rhombohedral bismuth telluride in #166 was studied in r2SCAN+rVV10, where its formation enthalpy equals -0.3 eV per atom. Measurements on it find a formation enthalpy of -77.4 kJ/mol (298 K).
Co4Mn4Si7PN16 in #81 was studied in DFT (r2SCAN), where its formation enthalpy equals -0.8 eV per atom.
K2CuCo2(SH)S3 in #39 was studied in DFT (r2SCAN), where its formation enthalpy equals -0.7 eV per atom.
MoNi2ZnP3 in #6 was studied in r2SCAN+rVV10, where its formation enthalpy equals -0.5 eV per atom.
Within DFT (r2SCAN), VSi2P4 in #160 is found to have a formation enthalpy of -0.3 eV per atom.
Within DFT (r2SCAN), Tm5ZrMnCo9Si2 in P3m1 is found to have a formation enthalpy of -0.3 eV per atom.
CuGa2Si2 in Cmcm was studied in DFT (r2SCAN), where its formation enthalpy equals 0.0 eV per atom.
Na4Cu2Co2O5 in #136 was studied in r2SCAN+U, where its formation enthalpy equals -1.1 eV per atom.
Within DFT (PBEsol), NbN (niobium nitride) in #189 is found to have a formation enthalpy of -1.3 eV per atom. Experimentally, NbN (hexagonal) has a formation enthalpy of -56.8 kcal/mol.
La2ScN3 in #194 was studied in DFT (r2SCAN), where its formation enthalpy equals -1.6 eV per atom.
Within hybrid DFT (HSE06), Na2Se2O7 in #15 is found to have a formation enthalpy of -1.0 eV per atom. In experiments on Na2Se2O7 (phase not stated), the formation enthalpy is -1319.2 kJ/mol, or -1.2429 eV/atom (single crystal, 298.15 K, from enthalpy of dissolution in water, solution calorimetry).
Cs4PH2I3 in #42 was studied in DFT (r2SCAN), where its formation enthalpy equals -1.2 eV per atom.